Simulation summary

formula & method & activation barrier relative to the adsorbed reactant [eV] & E$_{TS}$ relative to the gas-phase reactant [eV] \\
\hline
the reaction AlCl2I* → AlCl2* + I* on Al/Cu-terminated η2-CuAl(001) (axes b < c < a) & RPBE//rev-vdW-DF2 & 0.34 & -1.05 \\